KCaRhH6 (space group F-43m) / r2SCAN meta-GGA / average QTAIM atomic volume of K: 17.4 Å^3 / average QTAIM atomic volume of Ca: 14.8 Å^3 / average QTAIM atomic volume of Rh: 17.2 Å^3 / average QTAIM atomic volume of H: 9.4 Å^3
Sc5MgZn3 (space group P6_3/mcm) / r2SCAN meta-GGA / average QTAIM atomic volume of Sc: 13.8 Å^3 / average QTAIM atomic volume of Mg: 9.4 Å^3 / average QTAIM atomic volume of Zn: 33.8 Å^3
Ba8Pt3As (space group R-3m) / r2SCAN+rVV10 / average QTAIM atomic volume of Ba: 46.6 Å^3 / average QTAIM atomic volume of Pt: 45.0 Å^3 / average QTAIM atomic volume of As: 46.3 Å^3
Mg3Au4Al7 (space group C2/m) / r2SCAN meta-GGA / average QTAIM atomic volume of Mg: 6.6 Å^3 / average QTAIM atomic volume of Au: 37.2 Å^3 / average QTAIM atomic volume of Al: 11.6 Å^3
Ca2CoNi3Ge4 (space group P-4m2) / r2SCAN meta-GGA / average QTAIM atomic volume of Ca: 12.9 Å^3 / average QTAIM atomic volume of Co: 14.5 Å^3 / average QTAIM atomic volume of Ni: 15.3 Å^3 / average QTAIM atomic volume of Ge: 18.7 Å^3
TiMnNi2Pt2Al2 (space group P-4m2) / r2SCAN meta-GGA / average QTAIM atomic volume of Ti: 9.0 Å^3 / average QTAIM atomic volume of Mn: 10.5 Å^3 / average QTAIM atomic volume of Ni: 14.4 Å^3 / average QTAIM atomic volume of Pt: 24.4 Å^3 / average QTAIM atomic volume of Al: 6.3 Å^3
Sn4AsSe6 (space group Cc) / r2SCAN+rVV10 / average QTAIM atomic volume of Sn: 25.3 Å^3 / average QTAIM atomic volume of As: 21.6 Å^3 / average QTAIM atomic volume of Se: 31.3 Å^3
C30H38N4O6S2 (space group P-1) / r2SCAN+rVV10 / average QTAIM atomic volume of C: 10.5 Å^3 / average QTAIM atomic volume of H: 5.7 Å^3 / average QTAIM atomic volume of O: 18.4 Å^3 / average QTAIM atomic volume of N: 13.3 Å^3 / average QTAIM atomic volume of S: 5.2 Å^3
NbS4 (space group C2/c) / r2SCAN+rVV10 / average QTAIM atomic volume of Nb: 12.3 Å^3 / average QTAIM atomic volume of S: 25.0 Å^3
Y3Cu2In (space group P4/mmm) / r2SCAN meta-GGA / average QTAIM atomic volume of Y: 17.2 Å^3 / average QTAIM atomic volume of Cu: 25.5 Å^3 / average QTAIM atomic volume of In: 33.4 Å^3
Cs2PuI2Cl4 (space group C2/m) / r2SCAN+U / average QTAIM atomic volume of Cs: 41.2 Å^3 / average QTAIM atomic volume of Pu: 18.8 Å^3 / average QTAIM atomic volume of I: 52.9 Å^3 / average QTAIM atomic volume of Cl: 36.5 Å^3
K2Zn2Mo3O12 (space group P2_1/c) / r2SCAN meta-GGA / average QTAIM atomic volume of K: 20.1 Å^3 / average QTAIM atomic volume of Zn: 8.8 Å^3 / average QTAIM atomic volume of Mo: 10.8 Å^3 / average QTAIM atomic volume of O: 16.4 Å^3
Fe4CoAl (space group P4/mmm) / r2SCAN meta-GGA / average QTAIM atomic volume of Fe: 13.0 Å^3 / average QTAIM atomic volume of Co: 12.2 Å^3 / average QTAIM atomic volume of Al: 7.1 Å^3
Hg3NpSe2Cl6 (space group C2/m) / r2SCAN+U / average QTAIM atomic volume of Hg: 27.2 Å^3 / average QTAIM atomic volume of Np: 18.2 Å^3 / average QTAIM atomic volume of Se: 28.6 Å^3 / average QTAIM atomic volume of Cl: 31.9 Å^3
Np2O3Cl4 (space group P-1) / r2SCAN+rVV10 / average QTAIM atomic volume of Np: 16.1 Å^3 / average QTAIM atomic volume of O: 14.7 Å^3 / average QTAIM atomic volume of Cl: 28.3 Å^3
CaPdIn3 (space group Pnma) / r2SCAN meta-GGA / average QTAIM atomic volume of Ca: 15.6 Å^3 / average QTAIM atomic volume of Pd: 22.9 Å^3 / average QTAIM atomic volume of In: 26.6 Å^3